DFT results

Crystal	Symmetry	System	Functional	Remark	Average electron effective mass [m_0]
rhombohedral In₆CrO₁₂	R3̄, rhombohedral	-	PBEsol	doubtful	1.82
orthorhombic InAl₂N₃	Cmc2₁, orthorhombic	-1.5% uniaxial strain along [001]	r2SCAN+rVV10	-	0.26
Ag2TaNbO6	R3	-	PBE	-	0.61
tetragonal BaSrTi₂O₆	P4/mmm, tetragonal	+1.5% shear strain between [110] and [001]	vdW-DF-cx	doubtful: the result may have an error that comes from the set-up or the analysis	0.57
rhombohedral BaHgS₂	R3̄m, rhombohedral	-	PBE	-	0.39
monoclinic Ge₂SiN₄	P2₁/m, monoclinic	+2.4% biaxial strain in the (001) plane	LDA	-	0.34
LiAgCl2	P4/mmm	-	PBE	-	0.31
cubic Al₂PAs	P2₁3, cubic	-	PBE	-	0.10